Calculations on Zr2Se3Te (space group P3m1) (on the lattice of W2Se3Te) with r²SCAN+D3(BJ) yield a nearest-neighbor distance averaged over all atoms of 2.663 Å and a mean Zr-site bond distance (CN = 6) of 2.692 Å.
Calculations on a sheet of TiSSe (on the lattice of SnSSe) with GGA-PBE yield a nearest-neighbor distance averaged over all atoms of 2.539 Å, a separation of the outermost nuclei along the surface normal of 2.697 Å and a mean Ti-site bond distance (CN = 6) of 2.569 Å.